{"formula": "Si0.5Ge0.5(100)-2×1 capped with one Cl per dimer atom", "case": "etch step (*Si)GeCl3 + Cl(g) → *Si• + GeCl4(g) (Cl• breaking the last Ge-Si back bond, from the Ge side; once the site has reacted with 2 Cl2), Ge site with initial d(Ge–Cl) = 2.17, 2.18, 2.19 Å and d(Ge–Si) = 2.53 Å, 1.22 nm² supercell", "xc": "r²SCAN+rVV10", "remark": "includes the strain of a crowded layer; one random arrangement of the alloy", "ZPVE correction to the activation barrier from the adsorbed state [eV]": -0.01}
{"formula": "a-Al2O3 with 7.2 OH/nm²", "case": "etch step *Al + *OH + HF(g) → *Al-F + H2O(g) (HF turning OH into H2O), 1.11 nm² surface cell", "xc": "r²SCAN+rVV10", "remark": "one patch of a glass that a learned potential made; other bonds change too; the surface is metastable, as it has a lower form", "ZPVE correction to the activation barrier from the adsorbed state [eV]": 0.00, "change in zero-point energy from the separated reactants to the transition state [eV]": 0.12, "ZPVE correction to the adsorption energy before reaction [eV]": 0.12, "ZPE(separated products) − ZPE(separated reactants) [eV]": 0.12}
{"formula": "hydroxylated α-cristobalite SiO2(101) surface with a single-silanol density of 4.9 OH/nm²", "case": "etch step (*NH)3SiF + HF(g) + HF(g) → (*NH)2SiF2 + *NH2 + HF(g) (HF breaking the Si-N back bond, with a second HF as the proton's relay; NH in place of three of the site's O neighbours), 1.63 nm² surface cell", "xc": "r²SCAN+rVV10", "remark": "the saddle covers only a later part of the step", "ZPVE correction to the activation barrier from the adsorbed state [eV]": 0.02, "change in zero-point energy from the separated reactants to the transition state [eV]": 0.19}
{"formula": "(110)-oriented Si with an otherwise H-saturated surface", "case": "reaction GeCl3* + H* → GeCl2* + HCl(g) (elimination from an adsorbed fragment; the group's Cl leaves with the other site's H) at two bonded surface atoms (Si-GeCl3 and Si-H), 1.25 nm² supercell", "xc": "r²SCAN+rVV10", "remark": "the saddle may be that of another motion", "zero-point vibrational energy correction to the activation barrier [eV]": -0.07}
{"formula": "H-terminated Ge(100)-(2×1) with one H per dimer atom", "case": "reaction Ge-H* + ZrCp(NMe2)3 → Ge-NMe2* + ZrH(C5H5)(NMe2)2 (ligand's swap with surface hydrogen), 1.28 nm² surface cell", "xc": "r²SCAN+rVV10", "difference in zero-point energy between the transition state and the adsorbed state [eV]": -0.01, "ZPE contribution to the saddle-point energy relative to the separated reactants [eV]": 0.01, "change in zero-point energy on adsorption, before reaction [eV]": 0.02, "ZPE contribution to the overall reaction energy, with reactants and products both at infinite separation [eV]": 0.00}
{"formula": "Ge(001)-(2×1) with all other surface sites capped by H", "case": "reaction SiH3CH3(g) → SiH3* + CH3* (dissociative adsorption; SiH3 goes to the Sn atom and CH3 to the Ge atom) at the two atoms of one dimer (bare Ge and bare Sn), 2.56 nm² surface cell", "xc": "r²SCAN+rVV10", "remark": "the saddle covers only part of the step", "difference in zero-point energy between the transition state and the adsorbed state [eV]": 0.00, "ZPE contribution to the saddle-point energy relative to the separated reactants [eV]": 0.02}
{"formula": "otherwise bare InN(10-10)", "case": "reaction H2(g) + C2H5* → H* + C2H6(g) (exchange with a surface group; the molecule's H atom bonds to the surface group's C atom, and the rest of the molecule stays on the surface) at a surface In atom, neighbouring N atom carrying H, lateral cell area 1.61 nm²", "xc": "r²SCAN+rVV10", "difference in zero-point energy between the transition state and the adsorbed state [eV]": -0.02, "ZPE contribution to the saddle-point energy relative to the separated reactants [eV]": 0.07, "change in zero-point energy on adsorption, before reaction [eV]": 0.09, "ZPE contribution to the overall reaction energy, with reactants and products both at infinite separation [eV]": 0.16}
{"formula": "amorphous Si2N2O with 1.7 NH2, 3.4 OH and 3.4 NH per nm²", "case": "etch step (*N)(*O)2Si(OH) + H2O(g) → (*O)2Si(OH)2 + *NH (H2O breaking the Si-N back bond), at the Si that starts bonded to O at 1.62, O at 1.63, O at 1.63 and N at 1.71 Å, whose 1.71 Å bond breaks, 1.18 nm² cell", "xc": "r²SCAN+rVV10", "remark": "one patch of a glass that a learned potential made; one site of one small amorphous model; the surface is metastable, as it has a lower form", "change in zero-point energy from the adsorbed reactant to the transition state [eV]": -0.13, "vibrational zero-point correction to the saddle-point energy relative to the infinitely separated reactants [eV]": 0.01, "change in zero-point energy upon adsorption, before reaction [eV]": 0.14}
{"formula": "β-Si3N4(0001) (NH2: 6.0 nm⁻², NH: 6.0 nm⁻²)", "case": "etch step (*N)2(*NH)SiCl + Cl2(g) → (*N)(*NH)SiCl2 + *NCl (Cl2 breaking the Si-N back bond (to *N)), 1.50 nm² surface cell", "xc": "r²SCAN+rVV10", "change in zero-point energy from the adsorbed reactant to the transition state [eV]": -0.04, "vibrational zero-point correction to the saddle-point energy relative to the infinitely separated reactants [eV]": -0.01, "change in zero-point energy upon adsorption, before reaction [eV]": 0.03, "zero-point energy correction to the reaction energy relative to the separated reactants [eV]": -0.01}
{"formula": "amorphous AlOF", "case": "ligand transfer F* + SiBr4 → Br* + SiFBr3, which hands Br to a top Al atom (originally bonded to 4 F and 2 O), 1.39 nm² cell", "xc": "r²SCAN+rVV10", "remark": "one site of one small amorphous model; the starting site has a lower form", "ZPVE correction to the activation barrier from the adsorbed state [eV]": -0.02, "change in zero-point energy from the separated reactants to the transition state [eV]": 0.00, "ZPVE correction to the adsorption energy before reaction [eV]": 0.01, "ZPE(separated products) − ZPE(separated reactants) [eV]": 0.00}
{"formula": "hydroxylated rutile SnO2(110) with 4.7 terminal and 4.7 bridging OH groups per nm²", "case": "reaction O-H* + Sn(NEtMe)4 → O-Sn(NEtMe)3* + HNEtMe (first ligand exchange), 1.29 nm² surface cell", "xc": "r²SCAN+rVV10", "remark": "crowded by its periodic images; other bonds change too; sensitive to the slab's thickness", "difference in zero-point energy between the transition state and the adsorbed state [eV]": -0.05, "ZPE contribution to the saddle-point energy relative to the separated reactants [eV]": -0.03}
{"formula": "LaCl3(10-10)", "case": "ligand transfer Cl* + Al(CH3)3 → CH3* + AlCl(CH3)2, which hands CH3 to a top La atom (originally bonded to 8 Cl), 1.96 nm² cell", "xc": "r²SCAN+rVV10", "ZPVE correction to the activation barrier from the adsorbed state [eV]": 0.00, "change in zero-point energy from the separated reactants to the transition state [eV]": 0.06, "ZPVE correction to the adsorption energy before reaction [eV]": 0.06, "ZPE(separated products) − ZPE(separated reactants) [eV]": -0.01}
{"formula": "clean monoclinic HfO2(-111)", "case": "reaction N2H4 → NHNH2* + H* (dissociative adsorption), 1.31 nm² supercell", "xc": "r²SCAN+rVV10", "ZPE(TS) − ZPE(adsorbed reactants) [eV]": -0.14, "ΔE_ZPE of the TS, referenced to infinitely separated reactants [eV]": -0.02, "ZPE contribution to the adsorption energy of the intact reactant [eV]": 0.12, "ZPE correction to the reaction energy, separated reactants to product [eV]": 0.01}
{"formula": "4H-SiC(0001), with one H on each top Si atom", "case": "etch step (*C)SiF3 + HF(g) + H2O(g) → *CH + H2O(g) + SiF4(g) (HF breaking the last Si-C back bond, with H2O as the proton's relay; once the site has reacted with 2 HF), 0.98 nm² cell", "xc": "r²SCAN+rVV10", "remark": "on the hexagonally stacked one of this polytype's two terraces; the saddle covers only a later part of the step", "change in zero-point energy from the adsorbed reactant to the transition state [eV]": 0.01, "vibrational zero-point correction to the saddle-point energy relative to the infinitely separated reactants [eV]": 0.15}
{"formula": "clean GaSb (110)", "case": "reaction As(CH3)3(g) → As(CH3)2* + CH3* (dissociative adsorption; As(CH3)2 goes to the Sb atom and CH3 to the Ga atom) at two bonded surface atoms (bare Ga and bare Sb), 1.58 nm² surface cell", "xc": "r²SCAN+rVV10", "difference in zero-point energy between the transition state and the adsorbed state [eV]": -0.07, "ZPE contribution to the saddle-point energy relative to the separated reactants [eV]": -0.01, "change in zero-point energy on adsorption, before reaction [eV]": 0.05}
{"formula": "bare Rh(111)", "case": "etch step CCl4(g) → CCl3 (on 2 Rh) + Cl (on 3 Rh), where the CCl3 is held only through its Cl, with no bond from its C to the surface (CCl4 breaking its C-Cl bond), 0.99 nm² cell", "xc": "r²SCAN+rVV10", "remark": "r2SCAN+rVV10's magnetism here may be an artefact", "ZPVE correction to the activation barrier from the adsorbed state [eV]": -0.02, "change in zero-point energy from the separated reactants to the transition state [eV]": -0.03, "ZPVE correction to the adsorption energy before reaction [eV]": -0.01}
{"formula": "clean GaN(10-10)", "case": "reaction H2 → H* + H* (dissociative adsorption), 0.99 nm² surface cell", "xc": "r²SCAN+rVV10", "difference in zero-point energy between the transition state and the adsorbed state [eV]": 0.01, "ZPE contribution to the saddle-point energy relative to the separated reactants [eV]": 0.11, "change in zero-point energy on adsorption, before reaction [eV]": 0.10, "ZPE correction to the reaction energy, separated reactants → product [eV]": 0.22}
{"formula": "bare InP(110)", "case": "reaction In(CH3)3(g) → In(CH3)2* + CH3* (dissociative adsorption; In(CH3)2 goes to the P atom and CH3 to the In atom) at two top atoms that face each other across a trough (bare In and bare P), 1.47 nm² supercell", "xc": "r²SCAN+rVV10", "remark": "the saddle covers only a later part of the step; the saddle may be that of another motion", "zero-point correction to the activation barrier (from the start of the path) [eV]": -0.01, "ΔE_ZPE of the TS, referenced to infinitely separated reactants [eV]": 0.01}
{"formula": "fluorinated beta-Ga2O3(010), 11.6 F/nm²", "case": "ligand transfer F* + PCl3 → Cl* + PFCl2, which hands Cl to a top Ga atom (originally bonded to 3 F and 2 O), 1.37 nm² surface cell", "xc": "r²SCAN+rVV10", "remark": "the surface is metastable, as it has a lower form", "ZPVE correction to the activation barrier from the adsorbed state [eV]": 0.00, "change in zero-point energy from the separated reactants to the transition state [eV]": 0.02, "ZPVE correction to the adsorption energy before reaction [eV]": 0.02, "ZPE(separated products) − ZPE(separated reactants) [eV]": 0.01}
{"formula": "bare bixbyite Y2O3(111)", "case": "ligand transfer O* + SO2Cl2 → O-SO2Cl* + Cl*, which hands Cl to a top Y atom (originally bonded to 5 O), 1.94 nm² cell", "xc": "r²SCAN+rVV10", "remark": "the saddle covers only a later part of the step", "ZPVE correction to the activation barrier from the adsorbed state [eV]": -0.01, "change in zero-point energy from the separated reactants to the transition state [eV]": 0.03}